Calculated properties

TPSS predicts that brownmillerite Sr₂In₂O₅ (remark: doubtful) has a m_h* (harmonic average over directions) of 0.747 mₑ.

GLLB-SC gives Sb₂Se₃ (antimony(III) selenide) (Pnma, orthorhombic) (+1.5% uniaxial strain parallel to [010]) a m_h* (harmonic average over directions) of 0.471 mₑ.

PBE predicts that ScAlO3 (Cm) has a m_h* (harmonic average over directions) of 3.759 mₑ.

PBEsol predicts that TaN (tantalum mononitride) (I4₁md, tetragonal) (biaxially strained by -1% in the (001) plane) has a m_h* (harmonic average over directions) of 0.172 mₑ, a strain energy of 5.988 meV atom⁻¹ and a half-trace of the in-plane stress tensor (compression negative) of -9.120 GPa.

PBEsol predicts that ScYAl₂O₆ (R3, rhombohedral) has a m_h* (harmonic average over directions) of 1.020 mₑ.

PBE+D3(BJ) gives ScSb₃STe₅ (R3m, rhombohedral) (remark: doubtful: the gap is so narrow that the bands may be inverted) a m_h* (harmonic average over directions) of 0.085 mₑ.

optB86b-vdW gives Al₃Ga₃WO₁₂ (R3, rhombohedral) a m_h* (harmonic average over directions) of 2.253 mₑ.

LDA gives ZrS2 (P-3m1) (-0.5% biaxial strain in the (0001) plane) a m_h* (harmonic average over directions) of 0.571 mₑ.